Simulation summary

DFT-PBEsol gives Mg2Y3In (space group P-3m1) an incompressibility of 52 GPa. DFT-r2SCAN predicts that monoclinic LaLuNb$_{2}$O$_{8}$ (space group Cm) ((001) biaxial strain, ε = +1%) has an average volume per atom of 13.5 Å^3/atom. DFT-PBEsol predicts that rhombohedral Mo$_{4}$Sn$_{3}$PbO$_{16}$ (space group R3) has an enthalpy of formation of -1.81 eV per atom. BEEF-vdW gives monoclinic ordered Si$_{0.5}$Sn$_{0.5}$ (space group Cm) a density of electronic states g(E) within roughly 0.2 eV on either side of the Fermi level of 0.066 states/eV per atom. BEEF-vdW predicts that Ta2Nb5 (space group R-3m) has an average volume per atom of 18.3 Å^3/atom. PBEsol+D4 gives orthorhombic K$_{2}$CaH$_{3}$F (space group Immm) ((001) plane strained biaxially by +1%, remaining dimensions unchanged) (remark: without LO-TO splitting) a highest-frequency Γ mode without LO–TO splitting of 1242 cm^-1. DFT-HSE06 gives tetragonal TiNbWAl (space group P4mm) (5 GPa) a theoretical E$_{g}$ of 0.00 eV. PET-MAD-S 1.6 (machine-learned potential) predicts that monoclinic LiC$_{2}$N$_{2}$Br (space group C2/m) has an incompressibility of 20 GPa. HLE16 predicts that Mn3ZnS2Te2 (space group Pm) (+2.4% shear strain between [001] and [010]) has a largest local spin magnetic moment μ$_{spin}$ of 4.574 Bohr magnetons. DFT-HSE06 predicts that trigonal MgLaNi$_{2}$Zn$_{2}$ (space group P$\bar{3}$m1) (remark: without LO-TO splitting) has a highest-frequency Γ mode without LO–TO splitting of 263 cm^-1. DFT-PBEsol gives orthorhombic CdZn$_{3}$S$_{2}$Se$_{2}$ (space group Amm2) (in the unit cell of MgZn$_{3}$S$_{2}$Se$_{2}$) (remark: doubtful) a ⟨ε$_{∞}$⟩ of 6.857 and a static refractive index n(0) averaged over directions of 2.619. DFT-HSE06 predicts that AlN (space group F-43m) (at 8 GPa) has a theoretical E$_{g}$ of 4.66 eV. When AlN (zincblende, F-43m) at ambient pressure is measured, the band gap is 5.34 eV.